formula; case; functional; remark; ΔE_removal at the most favorable site found, with any ligands drawn from the surface [eV]
Si(100)-(2×1), with one H on each dimer atom, after replacing 3.4 H per nm² by I; removal of one surface atom as SiI(g), 1.18 nm² cell; HSE06//r2SCAN+rVV10; "not checked against measurements; an upper bound"; 6.19
initially clean Pt(110) after adsorption of 1.1 Cl atoms per nm²; removal of one surface atom as Pt(g), simulation cell with a 0.87 nm² cross-section parallel to the surface; RPBE//r2SCAN+rVV10; "not checked against measurements; an upper bound; its electronic state is in doubt; r2SCAN+rVV10's magnetism here may be an artefact"; 4.63
initially clean amorphous InGaZnO4 after adsorption of 12.0 HBr/nm²; removal of one surface atom as ZnBr2(g), simulation cell with a 1.16 nm² cross-section parallel to the surface; RPBE//r2SCAN+rVV10; "not checked against measurements; a rebuilt layer, which a real surface needn't reach; an upper bound; one patch of a glass that a learned potential made"; 0.60
AlN(0001), with NH2 on three in four of the top Al atoms and NH3 on the rest, after adsorbing 8.0 HF per nm²; removal of one surface atom as AlF3(g), 1.00 nm² cell; RPBE//r2SCAN+rVV10; "not checked against measurements; an upper bound; the polar slab has an unscreened field"; 5.69
initially clean RuAl(110) after adsorption of 1.0 N atoms per nm²; removal of one surface atom as Ru(g), simulation cell with a 1.00 nm² cross-section parallel to the surface; RPBE//r2SCAN+rVV10; "not checked against measurements; an upper bound; r2SCAN+rVV10's magnetism here may be an artefact"; 7.41
initially bare diamond(100), with symmetric dimers (2×1), after adsorbing 15.8 F per nm²; removal of one surface atom as CF2(g), 1.01 nm² cell; RPBE//r2SCAN+rVV10; "not checked against measurements; an upper bound; r2SCAN+rVV10's magnetism here may be an artefact"; 6.13
initially bare MgO(100), after adsorbing 8.5 HBr per nm²; removal of one surface atom as MgBr2(g), 1.41 nm² cell; r2SCAN+rVV10; "not checked against measurements; a rebuilt layer, which a real surface needn't reach; an upper bound"; 3.57
bare buckled-dimer Ge(100), p(2×2) cell, following fluorine adsorption to 1.6 × 10¹⁴ cm⁻²; removal of one surface atom as GeF2(g), simulation cell with a 1.28 nm² cross-section parallel to the surface; RPBE//r2SCAN+rVV10; "not checked against measurements; an upper bound"; 1.86